EuSrTi₂O₆ in I-42m, biaxial ε_∥ = +1%, (100) plane by MACE-MPA-0 (machine-learned potential) -> strain energy per atom 2.565 meV per atom, ⟨σ_∥⟩ (tension positive) 3.314 GPa
Ba₂ZrTiO₆ in P4/mmm, -1% [110] uniaxial strain by rigid-ion Morse (force field) -> strain energy per atom 0.925 meV per atom, uniaxial stress (tension positive) -2.188 GPa
MgZn₂O₃ in Imm2, -1.2% [001] uniaxial strain by SevenNet-0 (machine-learned potential) -> strain energy per atom 0.296 meV per atom, uniaxial stress (tension positive) -0.626 GPa
SiC in P-6m2, +2% [1-100] uniaxial strain, lateral dimensions fixed by GFN1-xTB (tight binding) -> strain energy per atom 8.263 meV per atom, uniaxial stress (tension positive) 8.183 GPa
Pt₃PdSi₄ in Pm, biaxial ε_∥ = +1.2%, (100) plane by SevenNet-0 (machine-learned potential) -> strain energy per atom 2.258 meV per atom, ⟨σ_∥⟩ (tension positive) 1.964 GPa
CdZn3S3Se in R3m, +3% biaxial strain in the (0001) plane, other dimensions held by Stillinger-Weber (force field) -> strain energy per atom 20.84 meV per atom, ⟨σ_∥⟩ (tension positive) 4.785 GPa
Mg₄I₅Br₃, nanosheet, +4.5% in-plane biaxial strain by PBE -> strain energy per atom 20.43 meV per atom, average in-plane stress (tensile positive) 1.415 N/m
BaSrZr₂O₆ in Cmcm, (001) plane strained biaxially by +1.6%, remaining dimensions unchanged by PBE -> strain energy per atom 7.696 meV per atom, ⟨σ_∥⟩ (tension positive) 5.240 GPa
alpha-LiAlO₂, biaxial ε_∥ = +2%, (0001) plane by PBE -> strain energy per atom 8.885 meV per atom, ⟨σ_∥⟩ (tension positive) 8.740 GPa
Al₁₂As₉SbP₂ in Pm, biaxial ε_∥ = +1.2%, (010) plane by PBEsol (remark: doubtful: it includes the strain energy of another functional's geometry) -> strain energy per atom 7.142 meV per atom
NaCoCl₃ in Cmcm, biaxial ε_∥ = +0.8%, (001) plane by MACE-MPA-0 (machine-learned potential) -> strain energy per atom 0.580 meV per atom, ⟨σ_∥⟩ (tension positive) 0.548 GPa
Hf₃TiC₄ in Cmmm, strained +3% in shear between [010] and [100] by PET-MAD-S 1.6 (machine-learned potential) -> strain energy per atom 5.492 meV per atom, shear component of the stress tensor 4.943 GPa
tetragonal PbTiO₃, biaxial ε_∥ = -3%, (001) plane by PET-OMat-S (machine-learned potential) (remark: doubtful: it relaxed to a cell whose proportions differ from the given one's by over 8%) -> strain energy per atom 14.11 meV per atom, ⟨σ_∥⟩ (tension positive) -5.519 GPa
SnSi3C4 in P3m1, +1.5% biaxial strain in the (0001) plane by PET-MAD-S 1.6 (machine-learned potential) -> strain energy per atom 7.821 meV per atom, ⟨σ_∥⟩ (tension positive) 6.971 GPa
Mg₃Al₄ in C2/m, biaxial ε_∥ = +1%, (001) plane by PBE (remark: doubtful: it includes the strain energy of another functional's geometry) -> strain energy per atom -2.089 meV per atom
Ge₂SbAlS₅, nanosheet, +0.8% in-plane biaxial strain by SevenNet-l3i5 (machine-learned potential) -> strain energy per atom 0.552 meV per atom, average in-plane stress (tensile positive) 0.859 N/m